According to RPBE//rev-vdW-DF2, the reaction Al(N(CH3)2)I2* → Al(N(CH3)2)I* + I* on Al-terminated D023-ZrAl3(110) (remark: no saddle was found on the path; the top lies below the separated reactants or products) has an activation energy along the proposed path, from the adsorbed reactant of -0.05 eV and an energy of the highest point on the proposed path relative to the gas-phase reactant of -1.56 eV.

At the rev-vdW-DF2 level, the reaction Co(Me-amd)2* → Co(Me-amd)* + Me-amd* on Co/Si-terminated CoSi(100) precovered with 6.4 Cl per nm² (1.56 nm² cell, Me-amd: N,N'-dimethylacetamidinate) (remark: this method missed its lab check on clean surfaces' barriers; the barrier may be far too high, as the path may not begin at the reactant's lowest pose; no saddle, and the path may rise further; DFT didn't follow the whole path) shows an activation energy along the proposed path, from the adsorbed reactant of 0.59 eV and an energy of the highest point on the proposed path relative to the gas-phase reactant of -2.25 eV.

According to optB88-vdW//rev-vdW-DF2, the reaction Ni(iPr-amd)* → Ni* + iPr-amd* on Al-terminated NiAl(100) (iPr-amd: N,N'-diisopropylacetamidinate) (remark: the same calculation in rev-vdW-DF2 missed its lab check; no saddle was found on the path) has an activation energy along the proposed path, from the adsorbed reactant of 0.72 eV.

According to RPBE//rev-vdW-DF2, the reaction Ti(CH3)Cl3* → TiCl3* + CH3* on Al-terminated γ-TiAl(110) precovered with 8.8 Cl per nm² (1.37 nm² of surface per periodic cell) (remark: the surface itself rearranges; the layer rearranges into a lower form than its reference; an adsorbed state may be short-lived; the layer has a lower arrangement that the search missed; counts from the reactant's rearranged layer; the top may be too high, as its layer is in a higher form than the reactant's; the search may have missed a lower arrangement of the layer; may include a further rebuilding of the surface; the layer is metastable; no saddle, and the path may rise further; the reactant is unbound in this method, so this means little) has an activation energy along the proposed path, from the adsorbed reactant of 3.33 eV.

According to RPBE//rev-vdW-DF2, the dissociation of adsorbed TiBr4 into adsorbed TiBr3 and Br on the Si-terminated C54-TiSi2(111) surface precovered with 3.7 N(CH3)2/nm² (1.36 nm² of surface per periodic cell) (remark: an adsorbed state may be short-lived; the surface itself rearranges; the layer rearranges into a higher form than its reference, and a lower one may exist; the barrier may be far too high, as the top wasn't joined to the reactant; no saddle, as the path falls straight to the products) has an activation energy along the proposed path, from the adsorbed reactant of 2.74 eV.

According to RPBE//rev-vdW-DF2, SiH2I2* ⟶ SiH2I* + I* on a 3.4 nm⁻² EtCp-precovered, Si-terminated CoSi2(111) surface (1.49 nm² of surface per periodic cell) (remark: the layer has a lower arrangement that the search missed; a lower path may have been missed; no saddle, and the path may rise further; the reactant is unbound in this method, so this means little) has an activation energy along the proposed path, from the adsorbed reactant of 2.26 eV.

At the RPBE//rev-vdW-DF2 level, Mo(CO)2(NO)* → Mo(CO)2* + NO* on Mo(110) (remark: the barrier may be far too high, as the path may not begin at the reactant's lowest pose; no saddle, as the path falls straight to the products) shows an activation energy along the proposed path, from the adsorbed reactant of 0.73 eV.

According to RPBE//rev-vdW-DF2, the reaction Ru(Me-amd)2(CO)2* → Ru(Me-amd)2(CO)* + CO* on Ru(0001) precovered with 1.9 Me-amd per nm² (1.59 nm² cell, Me-amd: N,N'-dimethylacetamidinate) (remark: no saddle, as the path falls straight to the products; the reactant is unbound in this method, so this means little) has an activation energy along the proposed path, from the adsorbed reactant of 0.34 eV.

At the r2SCAN+rVV10//rev-vdW-DF2 level, the reaction AlH3(N(CH3)3)* → AlH3* + N(CH3)3* on Al-terminated θ-CuAl2(001) precovered with 2.2 Me-amd per nm² (1.83 nm² cell, Me-amd: N,N'-dimethylacetamidinate) (remark: the same calculation in rev-vdW-DF2 missed its lab check on clean surfaces' barriers; the layer has a lower arrangement that the search missed; the layer rearranges into a higher form than its reference, and a lower one may exist; no saddle, and the path may rise further) shows an activation energy along the proposed path, from the adsorbed reactant of 0.95 eV and an energy of the highest point on the proposed path relative to the gas-phase reactant of -0.32 eV.

At the rev-vdW-DF2 level, the reaction Ir(CH2CHCHCH2)(Cp)* → Ir(CH2CHCHCH2)* + (Cp)* on Ir(100) (remark: this method missed its lab check; no saddle was found on the path) shows an activation energy along the proposed path, from the adsorbed reactant of 0.24 eV and an energy of the highest point on the proposed path relative to the gas-phase reactant of -1.25 eV.